Task: estimate the r²SCAN+rVV10 result for CaSnTa$_{2}$O$_{8}$ (C2/c, no. 15) (NM calculation).
Answer: density ρ 7.32 g/cc and E$_{coh}$ per atom 6.68 eV atom⁻¹

Task: estimate the r²SCAN+rVV10 result for yttrium bismuth cobalt selenide (YBiCo2Se5) (Pm).
Answer: density ρ 6.19 g/cc, decomposition energy ΔE$_{d}$ (compound minus competing phases) 56 meV/atom and E$_{coh}$ per atom 4.18 eV atom⁻¹

Q: What does r²SCAN+U give for ZnFeO$_{2}$ (Fdd2, no. 43)?
A: The density ρ is 5.25 g/cc and the decomposition energy ΔE$_{d}$ (compound minus competing phases) is 54 meV/atom.

Task: estimate the DFT-r2SCAN result for Nd$_{2}$FeIrO$_{6}$ (P2$_{1}$/c, no. 14).
Answer: density ρ 8.65 g/cc

Q: What does DFT-r2SCAN give for NbV2C2 (R-3m)?
A: The density ρ is 6.53 g/cc, the decomposition energy ΔE$_{d}$ (compound minus competing phases) is 64 meV/atom, the E$_{coh}$ per atom is 6.77 eV atom⁻¹ and the density of states at the Fermi energy is 0.49 per eV per atom.

In experiments on TiNiGe (NiTiSi type, Pnma), the density is 7.11 g/cm³ (293 K, X-ray density, X-ray diffraction).
Task: estimate the DFT-r2SCAN result for TiNiGe (P6$_{3}$mc, no. 186).
Answer: density ρ 6.84 g/cc, decomposition energy ΔE$_{d}$ (compound minus competing phases) 42 meV/atom and E$_{coh}$ per atom 5.11 eV atom⁻¹

Q: What does DFT-r2SCAN give for Ti$_{2}$MoN$_{4}$ (Pnma, no. 62)?
A: The density ρ is 5.61 g/cc, the E$_{coh}$ per atom is 6.19 eV atom⁻¹ and the density of states at the Fermi energy is 0.07 per eV per atom.

Q: What does r²SCAN+U give for NiTiMoO6 (Cm)?
A: The density ρ is 4.77 g/cc and the decomposition energy ΔE$_{d}$ (compound minus competing phases) is 110 meV/atom.

Task: estimate the DFT-PBEsol result for In$_{7}$Ge$_{3}$ (P-3, no. 147).
Answer: density ρ 6.82 g/cc and density of states at the Fermi energy 0.34 per eV per atom

Task: estimate the r²SCAN+rVV10 result for Pd$_{2}$O(SO$_{4}$) (Cmce, no. 64).
Answer: density ρ 4.67 g/cc, decomposition energy ΔE$_{d}$ (compound minus competing phases) 75 meV/atom and E$_{coh}$ per atom 4.18 eV atom⁻¹

Measurements on Ti2O3 (R-3c) find a density of 4.53 g/cm³ (298 K).
Q: What does r²SCAN+U give for titanium(III) oxide (Ti$_{2}$O$_{3}$) (Immm, no. 71)?
A: The density ρ is 4.23 g/cc.

Task: estimate the DFT-r2SCAN result for HfCuAsSe (P3m1).
Answer: density ρ 8.17 g/cc, decomposition energy ΔE$_{d}$ (compound minus competing phases) 14 meV/atom and E$_{coh}$ per atom 4.82 eV atom⁻¹

Task: estimate the r²SCAN+U result for CuFeRu$_{2}$O$_{6}$ (C2/m, no. 12).
Answer: density ρ 6.30 g/cc, decomposition energy ΔE$_{d}$ (compound minus competing phases) 40 meV/atom and density of states at the Fermi energy 0.24 per eV per atom

Q: What does DFT-r2SCAN give for Ag$_{2}$AlBO$_{4}$ (P2$_{1}$/c, no. 14)?
A: The density ρ is 5.77 g/cc, the decomposition energy ΔE$_{d}$ (compound minus competing phases) is 71 meV/atom and the E$_{coh}$ per atom is 5.22 eV atom⁻¹.

Task: estimate the DFT-r2SCAN result for FeIr (P4/nmm, no. 129).
Answer: density ρ 15.64 g/cc, decomposition energy ΔE$_{d}$ (compound minus competing phases) 142 meV/atom, E$_{coh}$ per atom 5.95 eV atom⁻¹ and density of states at the Fermi energy 0.74 per eV per atom

Task: estimate the r²SCAN+rVV10 result for ZnBe$_{2}$S$_{3}$ (P2$_{1}$, no. 4).
Answer: density ρ 3.13 g/cc, decomposition energy ΔE$_{d}$ (compound minus competing phases) 18 meV/atom and E$_{coh}$ per atom 4.25 eV atom⁻¹

Q: What does DFT-r2SCAN give for GaRuO$_{3}$ (P2/c, no. 13)?
A: The density ρ is 7.23 g/cc and the E$_{coh}$ per atom is 5.03 eV atom⁻¹.

Q: What does r²SCAN+rVV10 give for Mn$_{2}$CrSbS$_{6}$ (C2/c, no. 15)?
A: The density ρ is 3.89 g/cc, the decomposition energy ΔE$_{d}$ (compound minus competing phases) is 42 meV/atom, the E$_{coh}$ per atom is 3.97 eV atom⁻¹ and the density of states at the Fermi energy is 0.08 per eV per atom.

Q: What does DFT-r2SCAN give for U$_{2}$NiIr$_{3}$ (P6$_{3}$/mmc, no. 194)?
A: The density ρ is 18.12 g/cc, the decomposition energy ΔE$_{d}$ (compound minus competing phases) is 14 meV/atom, the E$_{coh}$ per atom is 6.75 eV atom⁻¹ and the density of states at the Fermi energy is 1.15 per eV per atom.

Task: estimate the r²SCAN+U result for NaGaCr$_{2}$O$_{4}$ (I-42m, no. 121).
Answer: density ρ 4.75 g/cc and decomposition energy ΔE$_{d}$ (compound minus competing phases) 179 meV/atom

Q: What does DFT-r2SCAN give for SmMnGaAlGe (P4/nmm)?
A: The density ρ is 6.58 g/cc, the decomposition energy ΔE$_{d}$ (compound minus competing phases) is 50 meV/atom and the density of states at the Fermi energy is 0.28 per eV per atom.

Q: What does r²SCAN+rVV10 give for TiSn$_{3}$O$_{5}$ (P2/c, no. 13)?
A: The density ρ is 5.92 g/cc, the decomposition energy ΔE$_{d}$ (compound minus competing phases) is 39 meV/atom and the E$_{coh}$ per atom is 5.35 eV atom⁻¹.

Q: What does DFT-r2SCAN give for CaAg$_{4}$O$_{3}$ (R-3m, no. 166)?
A: The density ρ is 7.54 g/cc, the decomposition energy ΔE$_{d}$ (compound minus competing phases) is 95 meV/atom, the E$_{coh}$ per atom is 3.60 eV atom⁻¹ and the density of states at the Fermi energy is 0.31 per eV per atom.

Task: estimate the r²SCAN+U result for Ni$_{2}$In$_{2}$O$_{5}$ (P-3, no. 147).
Answer: density ρ 6.91 g/cc and decomposition energy ΔE$_{d}$ (compound minus competing phases) 84 meV/atom